DFT results

[r²SCAN] vanadium mononitride (VN) in P63/mmc: DOS within ~0.2 eV of E_F = 0.323 states/eV per atom, Fermi velocity averaged over the Fermi surface = 2.824 10⁵ m/s
[vdW-DF-cx] TaVSe5 in I4mm, at 1 GPa: DOS within ~0.2 eV of E_F = 0.655 states/eV per atom
[LDA] Cd2SSe in R-3m: DOS within ~0.2 eV of E_F = 0.251 states/eV per atom, Fermi velocity averaged over the Fermi surface = 3.522 10⁵ m/s, VRH shear modulus G = 36.11 GPa, Young's modulus (Voigt–Reuss–Hill average) = 94.28 GPa, second-order elastic constant C11 = 125.6 GPa, second-order elastic constant C12 = 56.37 GPa
[GGA-PBE] TiWPtAl in P4mm: DOS within ~0.2 eV of E_F = 0.797 states/eV per atom, Fermi velocity averaged over the Fermi surface = 3.388 10⁵ m/s
[GGA-PBEsol] SrPbTi2S6 in P4/mmm: DOS within ~0.2 eV of E_F = 0.289 states/eV per atom
[WC] fluorite iridium dioxide: DOS within ~0.2 eV of E_F = 0.464 states/eV per atom, Fermi velocity averaged over the Fermi surface = 4.607 10⁵ m/s
[WC] Ca2LaSiP in P4mm: DOS within ~0.2 eV of E_F = 0.248 states/eV per atom
[LDA] InNiAu2Sn2 in Immm: DOS within ~0.2 eV of E_F = 0.450 states/eV per atom
[GGA-PBE] Ti2RhAl in P4/mmm: DOS within ~0.2 eV of E_F = 1.101 states/eV per atom, Fermi velocity averaged over the Fermi surface = 2.824 10⁵ m/s, intraband plasma frequency ω_p (isotropic average) = 4.237 eV, Drude ħω_p (ab-plane component) = 4.525 eV, ω_p ∥ c = 3.591 eV, (ρλ)_avg over directions = 9.009 10⁻¹⁶ Ω m²
[GGA-PBE] CoPtPdNi in Cmmm, under uniaxial strain of +1.5% in the [001] direction, other dimensions fixed: DOS within ~0.2 eV of E_F = 1.286 states/eV per atom, electron spin polarization in an energy window around E_F = -63.11 %, largest atomic spin magnetic moment = 1.959 μ_B, E_strain = 3.155 meV atom⁻¹, stress along the uniaxial loading direction (positive for tension) = 4.839 GPa
[GGA-PBE] δ-TiH2 in Fm-3m: DOS within ~0.2 eV of E_F = 0.584 states/eV per atom, Fermi velocity averaged over the Fermi surface = 1.896 10⁵ m/s, intraband plasma frequency ω_p (isotropic average) = 2.856 eV, (ρλ)_avg over directions = 10.94 10⁻¹⁶ Ω m²
[GGA-PBE] Sn2CGe in P3m1: DOS within ~0.2 eV of E_F = 0.225 states/eV per atom
[GGA-PBE] tetragonal BaNi2As2 in I4/mmm, -1.5% uniaxial strain along [001]: DOS within ~0.2 eV of E_F = 0.752 states/eV per atom
[LDA] PdGeO2 in R-3m: DOS within ~0.2 eV of E_F = 0.622 states/eV per atom, Fermi velocity averaged over the Fermi surface = 2.511 10⁵ m/s
[GGA-PBEsol] PtNi3Si4 in P4/mmm: DOS within ~0.2 eV of E_F = 0.315 states/eV per atom
[GGA-PBE] SrAl2Si2 in P-3m1, +2% uniaxial strain along [0001]: DOS within ~0.2 eV of E_F = 0.120 states/eV per atom, E_strain = 2.447 meV atom⁻¹, stress along the uniaxial loading direction (positive for tension) = 1.809 GPa
[GGA-PBE] BaPb in Cmcm: DOS within ~0.2 eV of E_F = 0.418 states/eV per atom
[LDA] Fe3Co3Si2 in R3m, -3% equibiaxial strain in (0001) (remark: doubtful): DOS within ~0.2 eV of E_F = 0.421 states/eV per atom, electron spin polarization in an energy window around E_F = -1.34 %
[r²SCAN] Zr2TaNbSi4 in P2/m, +2% biaxial strain in (100), no Poisson relaxation: DOS within ~0.2 eV of E_F = 0.573 states/eV per atom, E_strain = 12.71 meV atom⁻¹, mean in-plane normal stress in the tension-positive convention = 5.446 GPa
[r²SCAN] La4InSnSi4 in P4/m, at 3 GPa: DOS within ~0.2 eV of E_F = 0.425 states/eV per atom
[GGA-PBE] BaLaFe2O6 in Fm-3m, -3% axial strain in the [111] direction: DOS within ~0.2 eV of E_F = 0.326 states/eV per atom, electron spin polarization in an energy window around E_F = -45.04 %, largest atomic spin magnetic moment = 2.619 μ_B
[LDA] β-tungsten diphosphide, under uniaxial strain of +2.4% in the [100] direction, other dimensions fixed: DOS within ~0.2 eV of E_F = 0.191 states/eV per atom, stress along the uniaxial loading direction (positive for tension) = 8.064 GPa
[RPBE] TiRuP in P-62m, at 2 GPa: DOS within ~0.2 eV of E_F = 0.767 states/eV per atom
[r2SCAN+rVV10] PbGe2C in P3m1: DOS within ~0.2 eV of E_F = 0.440 states/eV per atom, Fermi velocity averaged over the Fermi surface = 7.473 10⁵ m/s